Computed values

DFT-PBEsol run on (001) O2 Sn1 Zn1 surface [P-1], 13.3 Å thin film finished: electron affinity (EA) = 3.9 eV